Computed values

S-substituted InGaZnO4 (R3m, 6.25% of the O sublattice, 3.1×10²¹ cm⁻³), crystal with Ga and Zn in separate layers, periodic array of neutral dopants, site beside 1 Ga and 3 Zn, at the undoped r2SCAN lattice, site symmetry 3m, no spin-orbit coupling by DFT (r2SCAN) (remark: not checked against measurements; another form is close in energy, and other methods may prefer it) => band velocity relative to the undoped band's (corrected for the array's band folding, conduction band, at the level that one electron per dopant would reach) 1, spectral weight kept by the unfolded band (conduction band, at the level that one electron per dopant would reach) 92 %, share of the band on S (conduction band, at the level that one electron per dopant would reach) 2.5 %, share of the band on the replaced atom before doping (conduction band, at the level that one electron per dopant would reach) 2.6 %
4.5×10²⁰ cm⁻³ Sb-doped SiC (polytype 3C, F-43m, C-site dopant fraction 0.926%), periodic charge-neutral doping, pristine r2SCAN lattice constants, SOC not included by TASK on r2SCAN geometries (remark: not checked against measurements) => band velocity relative to the undoped band's (corrected for the array's band folding, at the Fermi surface) 1, spectral weight kept by the unfolded band (at the Fermi surface) 79 %, share of the band on Sb (at the Fermi surface) 2.7 %, share of the band on the replaced atom before doping (at the Fermi surface) 0.3 %
3C-SiC (F-43m) with As on 6.25% of the C sites (3.0×10²¹ cm⁻³), periodic array of neutral dopants, at the undoped r2SCAN lattice, no spin-orbit coupling by HSE06 on r2SCAN geometries (remark: not checked against measurements) => band velocity relative to the undoped band's (corrected for the array's band folding, at the Fermi surface) 1.06, spectral weight kept by the unfolded band (at the Fermi surface) 81 %, share of the band on As (at the Fermi surface) 5.1 %, share of the band on the replaced atom before doping (at the Fermi surface) 1.5 %
tin-doped SiGe (F-43m) with a dopant concentration of 7.3×10²⁰ atoms/cm³ (3.12% of the germanium replaced), chemically ordered alloy, periodic neutral impurities, r2SCAN lattice of the undoped host, spin-orbit coupling neglected by LAK on r2SCAN geometries (remark: not checked against measurements) => band velocity relative to the undoped band's (corrected for the array's band folding, conduction band, at the level that one electron per dopant would reach) 1, spectral weight kept by the unfolded band (conduction band, at the level that one electron per dopant would reach) 98 %, share of the band on Sn (conduction band, at the level that one electron per dopant would reach) 1.7 %, share of the band on the replaced atom before doping (conduction band, at the level that one electron per dopant would reach) 1.7 %
Ge (Fd-3m) with N on 0.463% of the Ge sites (2.0×10²⁰ cm⁻³), periodic array of neutral dopants, at the undoped r2SCAN lattice, no spin-orbit coupling, conduction band edge taken at L by TASK on r2SCAN geometries (remark: not checked against measurements) => band velocity relative to the undoped band's (corrected for the array's band folding, conduction band, at the level that one electron per dopant would reach) 0.78, spectral weight kept by the unfolded band (conduction band, at the level that one electron per dopant would reach) 77 %, share of the band on N (conduction band, at the level that one electron per dopant would reach) 2.0 %, share of the band on the replaced atom before doping (conduction band, at the level that one electron per dopant would reach) 0.5 %
In2O3 (Ia-3) with Sb on 3.12% of the In sites (9.5×10²⁰ cm⁻³), periodic array of neutral dopants, site beside 6 O, at the undoped r2SCAN lattice, site symmetry -3, no spin-orbit coupling by DFT (r2SCAN) (remark: not checked against measurements; another form is close in energy, and other methods may prefer it) => band velocity relative to the undoped band's (corrected for the array's band folding, at the Fermi surface) 0.99, spectral weight kept by the unfolded band (at the Fermi surface) 86 %, share of the band on Sb (at the Fermi surface) 6.1 %, share of the band on the replaced atom before doping (at the Fermi surface) 1.7 %
heavily N-doped 4H-SiC (P6_3mc) with 2.08% substitution on the Si sublattice (1.0×10²¹ cm⁻³), periodic neutral impurity centers of 3m symmetry, hexagonal site with a first shell of 4 C, pristine r2SCAN lattice vectors, non-SOC calculation by DFT (r2SCAN) (remark: not checked against measurements; another form is close in energy, and other methods may prefer it) => band velocity relative to the undoped band's (corrected for the array's band folding, conduction band, at the level that one electron per dopant would reach) 0.97, spectral weight kept by the unfolded band (conduction band, at the level that one electron per dopant would reach) 93 %, share of the band on N (conduction band, at the level that one electron per dopant would reach) 3.6 %, share of the band on the replaced atom before doping (conduction band, at the level that one electron per dopant would reach) 1.5 %
silicon-doped InP (F-43m) with a dopant concentration of 6.1×10²⁰ atoms/cm³ (3.12% of the indium replaced), periodic doping, neutral charge state, lattice vectors held at pristine r2SCAN+rVV10 values, SOC off by HSE06 on r2SCAN geometries (remark: not checked against measurements) => band velocity relative to the undoped band's (corrected for the array's band folding, at the Fermi surface) 0.95, spectral weight kept by the unfolded band (at the Fermi surface) 91 %, share of the band on Si (at the Fermi surface) 3.2 %, share of the band on the replaced atom before doping (at the Fermi surface) 1.8 %
InGaZnO4 (R3m) with Si on 25% of the Ga sites (3.1×10²¹ cm⁻³), crystal with Ga and Zn in separate layers, periodic array of neutral dopants, at the undoped r2SCAN lattice, no spin-orbit coupling by LAK on r2SCAN geometries (remark: not checked against measurements) => band velocity relative to the undoped band's (corrected for the array's band folding, at the Fermi surface) 0.94, spectral weight kept by the unfolded band (at the Fermi surface) 90 %, share of the band on Si (at the Fermi surface) 2.8 %, share of the band on the replaced atom before doping (at the Fermi surface) 4.5 %
SnO2 (P42/mnm) with F on 1.56% of the O sites (8.6×10²⁰ cm⁻³), periodic array of neutral dopants, at the undoped r2SCAN lattice, no spin-orbit coupling by TASK on r2SCAN geometries (remark: not checked against measurements) => band velocity relative to the undoped band's (corrected for the array's band folding, at the Fermi surface) 1, spectral weight kept by the unfolded band (at the Fermi surface) 98 %, share of the band on F (at the Fermi surface) 0.5 %, share of the band on the replaced atom before doping (at the Fermi surface) 0.7 %
tellurium-doped InAs (F-43m) with a dopant concentration of 5.6×10²⁰ atoms/cm³ (3.12% of the arsenic replaced), periodic doping, neutral charge state, lattice vectors held at pristine r2SCAN+rVV10 values, SOC off by TASK on r2SCAN geometries (remark: not checked against measurements) => band velocity relative to the undoped band's (corrected for the array's band folding, at the Fermi surface) 1, spectral weight kept by the unfolded band (at the Fermi surface) 99 %, share of the band on Te (at the Fermi surface) 1.8 %, share of the band on the replaced atom before doping (at the Fermi surface) 1.3 %
magnesium-doped GaAs (F-43m) with a dopant concentration of 3.4×10²⁰ atoms/cm³ (1.56% of the gallium replaced), periodic charge-neutral doping, pristine r2SCAN lattice constants, SOC not included by LAK on r2SCAN geometries (remark: not checked against measurements) => band velocity relative to the undoped band's (corrected for the array's band folding, at the Fermi surface) 0.96, spectral weight kept by the unfolded band (at the Fermi surface) 95 %, share of the band on Mg (at the Fermi surface) 0.4 %, share of the band on the replaced atom before doping (at the Fermi surface) 0.4 %
heavily Te-doped 4H-SiC (P6_3mc) with 2.78% substitution on the Si sublattice (1.3×10²¹ cm⁻³), periodic neutral impurity centers of C1h symmetry, pseudo-cubic site with a first shell of 4 C, pristine r2SCAN lattice vectors, non-SOC calculation by HSE06 on r2SCAN geometries (remark: not checked against measurements; another form is close in energy, and other methods may prefer it) => band velocity relative to the undoped band's (corrected for the array's band folding, conduction band, at the level that one electron per dopant would reach) 0.89, spectral weight kept by the unfolded band (conduction band, at the level that one electron per dopant would reach) 78 %, share of the band on Te (conduction band, at the level that one electron per dopant would reach) 15 %, share of the band on the replaced atom before doping (conduction band, at the level that one electron per dopant would reach) 1.9 %
Si3Ge (P-4m2) containing 1.5×10²¹ Al atoms/cm³ in place of 12.5% of the Ge atoms, chemically ordered alloy, periodic neutral impurities, r2SCAN lattice of the undoped host, spin-orbit coupling neglected by TASK on r2SCAN geometries (remark: not checked against measurements) => band velocity relative to the undoped band's (corrected for the array's band folding, at the Fermi surface) 0.97, spectral weight kept by the unfolded band (at the Fermi surface) 82 %, share of the band on Al (at the Fermi surface) 5.6 %, share of the band on the replaced atom before doping (at the Fermi surface) 4.3 %
Cl-substituted beta-Ga2O3 (C2/m, O-site fraction 1.67%, dopant concentration 9.5×10²⁰ cm⁻³), periodic array of neutral dopants, site beside 3 Ga (1 of them tetrahedral), at the undoped r2SCAN lattice, no spin-orbit coupling by LAK on r2SCAN geometries (remark: not checked against measurements) => band velocity relative to the undoped band's (corrected for the array's band folding, at the Fermi surface) 0.99, spectral weight kept by the unfolded band (at the Fermi surface) 98 %, share of the band on Cl (at the Fermi surface) 0.9 %, share of the band on the replaced atom before doping (at the Fermi surface) 0.8 %
4.5×10²⁰ cm⁻³ B-doped SiC (polytype 3C, F-43m, Si-site dopant fraction 0.926%), periodic charge-neutral doping, pristine r2SCAN lattice constants, SOC not included by LAK on r2SCAN geometries (remark: not checked against measurements) => band velocity relative to the undoped band's (corrected for the array's band folding, at the Fermi surface) 0.96, spectral weight kept by the unfolded band (at the Fermi surface) 86 %, share of the band on B (at the Fermi surface) 1.3 %, share of the band on the replaced atom before doping (at the Fermi surface) 0.3 %
R3m InGaZnO4 with Hf substituted for 4% of the Ga atoms (4.9×10²⁰ cm⁻³), Ga and Zn ordered into separate layers, periodic impurities in the neutral charge state, lattice vectors from r2SCAN before doping, SOC off by TASK on r2SCAN geometries (remark: not checked against measurements) => band velocity relative to the undoped band's (corrected for the array's band folding, at the Fermi surface) 0.99, spectral weight kept by the unfolded band (at the Fermi surface) 99 %, share of the band on Hf (at the Fermi surface) 0.4 %, share of the band on the replaced atom before doping (at the Fermi surface) 0.8 %
fluorine-doped P6₃mc ZnO with 1.39% substitution on the oxygen sublattice (5.9×10²⁰ dopant atoms/cm³), periodic charge-neutral doping, pristine r2SCAN lattice constants, SOC not included by LAK on r2SCAN geometries (remark: not checked against measurements) => band velocity relative to the undoped band's (corrected for the array's band folding, at the Fermi surface) 0.99, spectral weight kept by the unfolded band (at the Fermi surface) 98 %, share of the band on F (at the Fermi surface) 0.5 %, share of the band on the replaced atom before doping (at the Fermi surface) 0.7 %
Ti-substituted InGaZnO4 (R3m, 11.1% of the Zn sublattice, 1.4×10²¹ cm⁻³), Ga and Zn ordered into separate layers, periodic impurities in the neutral charge state, lattice vectors from r2SCAN before doping, SOC off by TASK on r2SCAN geometries (remark: not checked against measurements) => band velocity relative to the undoped band's (corrected for the array's band folding, at the Fermi surface) 0.96, spectral weight kept by the unfolded band (at the Fermi surface) 93 %, share of the band on Ti (at the Fermi surface) 4.4 %, share of the band on the replaced atom before doping (at the Fermi surface) 0.8 %
GaAs (F-43m) with Mg on 3.12% of the Ga sites (6.9×10²⁰ cm⁻³), periodic array of neutral dopants, at the undoped r2SCAN lattice, no spin-orbit coupling by DFT (r2SCAN) (remark: not checked against measurements) => band velocity relative to the undoped band's (corrected for the array's band folding, at the Fermi surface) 0.96, spectral weight kept by the unfolded band (at the Fermi surface) 95 %, share of the band on Mg (at the Fermi surface) 0.6 %, share of the band on the replaced atom before doping (at the Fermi surface) 0.9 %
In2O3 (Ia-3) doped on In sites at an atomic ratio Ga/(Ga + In) = 6.25% (1.9×10²¹ cm⁻³), r2SCAN cell dimensions of the dopant-free crystal, periodic neutral dopants on 6-coordinate sites with O ligands, local point group -3, spin-orbit effects excluded by DFT (r2SCAN) (remark: not checked against measurements; another form is close in energy, and other methods may prefer it) => band velocity relative to the undoped band's (corrected for the array's band folding, conduction band, at the level that one electron per dopant would reach) 0.99, spectral weight kept by the unfolded band (conduction band, at the level that one electron per dopant would reach) 99 %, share of the band on Ga (conduction band, at the level that one electron per dopant would reach) 2.1 %, share of the band on the replaced atom before doping (conduction band, at the level that one electron per dopant would reach) 3.5 %
substitutionally doped 2H-MoSe2 (P63/mmc, Re on Mo, site fraction 12.5%, N_Re = 2.0×10²¹ cm⁻³), layered bulk, periodic dopants (q = 0), undoped r2SCAN+rVV10 cell, w/o SOC by r2SCAN on r2SCAN+rVV10 geometries (remark: not checked against measurements) => band velocity relative to the undoped band's (corrected for the array's band folding, at the Fermi surface) 1.18, spectral weight kept by the unfolded band (at the Fermi surface) 90 %, share of the band on Re (at the Fermi surface) 20 %, share of the band on the replaced atom before doping (at the Fermi surface) 10 %
SnO2 (P42/mnm) with Hf on 3.12% of the Sn sites (8.6×10²⁰ cm⁻³), periodic array of neutral dopants, at the undoped r2SCAN lattice, no spin-orbit coupling by LAK on r2SCAN geometries (remark: not checked against measurements) => band velocity relative to the undoped band's (corrected for the array's band folding, conduction band, at the level that one electron per dopant would reach) 0.98, spectral weight kept by the unfolded band (conduction band, at the level that one electron per dopant would reach) 97 %, share of the band on Hf (conduction band, at the level that one electron per dopant would reach) 0.4 %, share of the band on the replaced atom before doping (conduction band, at the level that one electron per dopant would reach) 1.8 %
In-site-doped In2O3 (Ia-3) with [Ta]/([Ta] + [In]) = 3.12% (9.5×10²⁰ cm⁻³), r2SCAN cell dimensions of the dopant-free crystal, periodic neutral dopants on 6-coordinate sites with O ligands, local point group 2, spin-orbit effects excluded by HSE06 on r2SCAN geometries (remark: not checked against measurements; another form is close in energy, and other methods may prefer it) => band velocity relative to the undoped band's (corrected for the array's band folding, at the Fermi surface) 0.96, spectral weight kept by the unfolded band (at the Fermi surface) 92 %, share of the band on Ta (at the Fermi surface) 3.4 %, share of the band on the replaced atom before doping (at the Fermi surface) 1.6 %